Calculated properties

- pristine Ru(0001), reaction [C6H17N2Si]* + HfCp2Me2 → Me* + [C6H17N2Si]Hf(C5H5)2Me* (HfCp2Me2 = bis(cyclopentadienyl)dimethylhafnium) at a full inhibitor layer of bis(dimethylamino)dimethylsilane (bound by SiMe2(NMe2)2 → SiC6H17N2* + ½ H2; 1.9 per nm²), surface cell area 1.57 nm²: optB88-vdW//r2SCAN+rVV10 (remark: not checked against measurements) final-state energy with products adsorbed, relative to reactants at infinite separation 0.19 eV
- Si(100)-(2×1), with one H on each dimer atom, reaction MoO2(acac)2 → MoC10H14O5* + O* (MoO2(acac)2 = bis(acetylacetonato)dioxomolybdenum), 2.36 nm² cell: optB88-vdW//r2SCAN+rVV10 (remark: not checked against measurements; other bonds change too) final-state energy with products adsorbed, relative to reactants at infinite separation -1.78 eV
- TiN(111) + 1 ML O (next-layer N sites) + 1/3 ML H (on O), reaction Ru(tmm)(CO)3 → Ru(tmm)(CO)2* + CO (Ru(tmm)(CO)3 = tricarbonyl(trimethylenemethane)ruthenium) at a full inhibitor layer of 3-hexyne (bound by hexyne + H* → C6H11*; 3.1 per nm²), less one molecule per cell,, surface cell area 1.62 nm²: r2SCAN+rVV10 (remark: not checked against measurements; a spectator ligand has slipped on or left its metal) ΔE_rxn (separated reactants → separated products) 2.63 eV
- amorphous SiO2 surface bearing 4.1 OH groups per nm², reaction O-[C3H9Si]* + Ta(NtBu)(NMe2)3 → O-Ta(NtBu)(NMe2)2* + [C3H9Si]NMe2 (Ta(NtBu)(NMe2)3 = (tert-butylimido)tris(dimethylamido)tantalum) at a full inhibitor layer of (dimethylamino)trimethylsilane (bound by SiMe3(NMe2) + H* → SiC3H9* + C2H7N; 2.8 per nm²), surface cell area 1.45 nm²: ωB97M-V//r2SCAN+rVV10 (remark: not checked against measurements; one patch of a glass that a learned potential made; the slab has a lower form) final-state energy with products adsorbed, relative to reactants at infinite separation 0.17 eV, ΔE_rxn (separated reactants → separated products) -0.26 eV